Calculated properties

[DD-PBE0 on r2SCAN+rVV10 geometries] a (001) superlattice of rutile TiO2 and GeO2, 2 and 2 cation planes in turn, stress-free, space group P-421m (remark: not checked against measurements): calculated E_gap = 3.14 eV
[r2SCAN+rVV10] tetragonal (P42/nmc) Hf0.5Zr0.5O2 co-doped with Al on 12.5% and Ce on 6.25% of the cation sites, with compensating vacancies on 3.12% of the O sites, fully relaxed Hf13Zr13Al4Ce2O62 supercell, one special quasi-random structure (remark: not checked against measurements; the tetragonal cell is distorted, and is tetragonal only on average): calculated E_gap (counting any defect levels) = 2.38 eV
[HSE06 on r2SCAN+rVV10 geometries] monolayer of NbOBr2 isostructural with NbOI2, subjected to +4% biaxial strain, after structural optimization of a polar input geometry (remark: not checked against measurements): calculated E_gap = 2.05 eV
[DD-PBE0 on r2SCAN+rVV10 geometries] MgO/BeO superlattice (rock salt, (001) orientation), m = 3 and n = 1 cation layers, stress σ = 0, P21 (remark: not checked against measurements; functionals give different space groups): calculated E_gap = 7.75 eV
[LDA] monoclinic ZrO2, space group P21/c, doped with samarium (18.8% of cation sites) and containing 4.69% compensating oxygen vacancies, fully relaxed Zr26Sm6O61 supercell, one special quasi-random structure (remark: not checked against measurements; 4f levels left out): calculated E_gap (counting any defect levels) = 3.61 eV
[DD-PBE0 on r2SCAN+rVV10 geometries] rutile TiO2 with 1 Ti replaced by Mg and 2 interstitial hydrogen in a supercell of 16 formula units, stress-free P-1 cell, most stable atomic arrangement found (remark: not checked against measurements; the rutile cell can't hold a distortion that may lower it): calculated E_gap = 3.33 eV
[HSE06 on r2SCAN+rVV10 geometries] Sr3Ti2O7 in the Ruddlesden-Popper structure with lanthanum on strontium sites and aluminum on titanium sites (1 La and 1 Al in 2 formula units), lowest arrangement found, stress-free, space group Amm2 (remark: not checked against measurements): calculated E_gap = 3.53 eV
[HSE06 on r2SCAN+rVV10 geometries] monoclinic ZrO2, space group P21/c, doped with gadolinium (6.25% of cation sites) and containing 1.56% compensating oxygen vacancies, lattice-matched to the polar phase's (001) plane under -3% biaxial strain, own minimum-energy orientation, cation disorder from a single Zr30Gd2O63 SQS (remark: not checked against measurements; the monoclinic phase is strongly distorted; 4f levels left out): calculated E_gap (counting any defect levels) = 5.21 eV
[HSE06 on r2SCAN+rVV10 geometries] AlN (wurtzite), Ca content 16.7% and Hf content 16.7% of cation sites, (0001) thin film under +1% biaxial strain, one quasirandom Al32Ca8Hf8N48 supercell (remark: this method missed its lab check): calculated E_gap (counting any defect levels) = 2.91 eV
[HSE06 on r2SCAN+rVV10 geometries] TiO2:In,Cl (rutile, 2 In_Ti + 2 Cl_O in 8 f.u.), lowest arrangement found, stress-free, space group Imma (remark: not checked against measurements): calculated E_gap = 3.61 eV
[G0W0@PBEsol on r2SCAN+rVV10 geometries] anatase polymorph of TiO2, (101)-oriented film under +2% biaxial strain, space group C2/m (remark: not checked against measurements): calculated E_gap = 3.89 eV
[HSE06 on r2SCAN+rVV10 geometries] yttrium- and scandium-doped Pca2_1 ZrO2 with the two dopants on 6.25% and 6.25% of the cation sites respectively and 3.12% of the O sites vacant for charge compensation, fully relaxed Zr28Y2Sc2O62 supercell, one special quasi-random structure (remark: not checked against measurements; a more distorted form of the stress-free polar phase is lower): calculated E_gap (counting any defect levels) = 5.10 eV
[DD-PBE0 on r2SCAN+rVV10 geometries] Ba2ZrO4 (Ruddlesden-Popper), (001)-oriented film under 0% biaxial strain, space group I4/mmm (remark: not checked against measurements; functionals give different space groups): calculated E_gap = 5.11 eV
[r2SCAN+rVV10] the 180° domain wall on (110) in polar orthorhombic (Pca21) HfO2, a twin that exchanges a and b, by the operation (b,-a,-c) (remark: not checked against measurements): calculated E_gap (of a single domain, on the supercell's k-mesh) = 4.99 eV, calculated E_gap (with the walls, on the supercell's k-mesh) = 4.88 eV, valence band maximum relative to that of a single domain = 0.03 eV, conduction-band edge shift relative to a single domain = -0.08 eV
[HSE06 on r2SCAN+rVV10 geometries] polar orthorhombic (Pca21) Hf0.5Zr0.5O2 with Yb on 6.25% of the cation sites and compensating vacancies on 1.56% of the O sites, stress-free, one quasi-random Hf15Zr15Yb2O63 cell, lowest unconstrained path found for polarization reversal in 32 formula units (remark: 4f levels left out): calculated E_gap (at the transition state) = 5.41 eV
[r2SCAN+rVV10] the 180° domain wall on (010) in polar orthorhombic (Pca21) Hf0.5Zr0.5O2, with the tetragonal pattern reversed and the polar layers shifted by half a cell, cations ordered in planes that alternate along c (remark: not checked against measurements): calculated E_gap (of a single domain, on the supercell's k-mesh) = 4.51 eV, calculated E_gap (with the walls, on the supercell's k-mesh) = 3.92 eV, valence band maximum relative to that of a single domain = 0.43 eV, conduction-band edge shift relative to a single domain = -0.16 eV
[HSE06 on r2SCAN+rVV10 geometries] P42/nmc tetragonal ZrO2, Ba on 3.12% of cation sites, compensating O vacancies on 1.56% of O sites, lattice-matched to the polar phase's (001) plane under -3% biaxial strain, own minimum-energy orientation, cation disorder from a single Zr31BaO63 SQS (remark: not checked against measurements): calculated E_gap (counting any defect levels) = 5.55 eV
[LDA] scandium-doped wurtzite AlN (50% of cation sites) with dopants only in alternate basal planes, fully relaxed Al24Sc24N48 supercell (remark: the same calculation in HSE06 missed its lab check): calculated E_gap (counting any defect levels) = 3.23 eV
[HSE06 on r2SCAN+rVV10 geometries] wurtzite AlN with La on 16.7% of the cation sites, (0001) film at 0% biaxial strain, one quasi-random Al40La8N48 cell, uniform polarization reversal through the layered hexagonal structure: calculated E_gap (at the transition state) = 2.88 eV
[LDA] layered hexagonal (held flat) GaN with Ca on 8.33% of the cation sites and Ti on 8.33% of the cation sites, stress-free, one quasi-random Ga40Ca4Ti4N48 cell (remark: the same calculation in HSE06 missed its lab check): calculated E_gap (counting any defect levels) = 1.53 eV
[HSE06 on r2SCAN+rVV10 geometries] Pbcn-phase HfO2 with Pb substituting 6.25% of the cations, compensated by O vacancies at 3.12% of O sites, fully relaxed Hf30Pb2O62 supercell, one special quasi-random structure (remark: not checked against measurements): calculated E_gap (counting any defect levels) = 4.49 eV
[HSE06 on r2SCAN+rVV10 geometries] polar orthorhombic (Pca21) ZrO2 with Sc on 6.25% of the cation sites and compensating vacancies on 1.56% of the O sites, (001) film, +3% biaxial strain, one Zr30Sc2O63 SQS, lowest-barrier unconstrained switching path found, 32 f.u.: calculated E_gap (at the transition state) = 5.08 eV
[HSE06 on r2SCAN+rVV10 geometries] Pca2₁ HfO2 with 3.12% Al on cation sites and 1.56% F on anion sites, fully relaxed, one Hf31AlO63F SQS, lowest unconstrained polarization switching pathway found for 32 f.u.: calculated E_gap (at the transition state) = 6.06 eV
[r2SCAN+rVV10] rutile TiO2 with 1 La for Ti and 1 F for O in 8 formula units, lowest arrangement found, stress-free, space group P1 (remark: not checked against measurements; the rutile cell is partly reconstructed): calculated E_gap = 3.04 eV
[r²SCAN] polar orthorhombic (Pca21) Hf0.5Zr0.5O2 with B on 6.25% of the cation sites and compensating vacancies on 1.56% of the O sites, fully relaxed Hf15Zr15B2O63 supercell, one special quasi-random structure (remark: not checked against measurements): calculated E_gap (counting any defect levels) = 4.25 eV
[r2SCAN+rVV10] (010) 180° domain wall in orthorhombic Pca21 ZrO2, tetragonal distortion pattern preserved, polar layers offset by half a unit cell, strain perpendicular to the polar axis of +1.5% along a and 0% along b (remark: not checked against measurements): calculated E_gap (of a single domain, on the supercell's k-mesh) = 4.38 eV, calculated E_gap (with the walls, on the supercell's k-mesh) = 4.36 eV, valence band maximum relative to that of a single domain = 0.03 eV, conduction-band edge shift relative to a single domain = 0.02 eV
[r²SCAN] polar orthorhombic (Pca21) ZrO2 with Al on 6.25% of the cation sites and Ta on 6.25% of the cation sites, stress-free, one quasi-random Zr28Al2Ta2O64 cell (remark: not checked against measurements): calculated E_gap (counting any defect levels) = 4.18 eV
[PBEsol] monoclinic Hf0.5Zr0.5O2, space group P21/c, doped with yttrium (12.5% of cation sites) and containing 3.12% compensating oxygen vacancies, lattice-matched to the polar phase's (001) plane under -2% biaxial strain, own minimum-energy orientation, cation disorder from a single Hf14Zr14Y4O62 SQS (remark: not checked against measurements): calculated E_gap (counting any defect levels) = 3.65 eV
[r2SCAN+rVV10] AlN (wurtzite), B content 8.33% and Y content 8.33% of cation sites, fully relaxed Al40B4Y4N48 supercell, one special quasi-random structure (remark: the same calculation in HSE06 missed its lab check): calculated E_gap (counting any defect levels) = 3.95 eV
[DD-PBE0 on r2SCAN+rVV10 geometries] SrTiO3 (perovskite, 4 f.u. cell, 1 Hf in place of Ti), (110) film coherently strained to SrRuO3, space group P1 (remark: not checked against measurements; for one orientation of the dopants): calculated E_gap = 3.88 eV
[DD-PBE0 on r2SCAN+rVV10 geometries] anatase TiO2 with 1 Zn for Ti and 1 W for Ti in 8 formula units, lowest arrangement found, stress-free, space group P-42m (remark: not checked against measurements): calculated E_gap = 3.59 eV
[HSE06 on r2SCAN+rVV10 geometries] La-substituted ZrO2 in the monoclinic P21/c structure (6.25% of cation sites, filled layer by layer in adjacent planes normal to the polar phase's c axis) with charge-balancing vacancies on 1.56% of the O sublattice, fully relaxed Zr30La2O63 supercell (remark: not checked against measurements): calculated E_gap (counting any defect levels) = 4.96 eV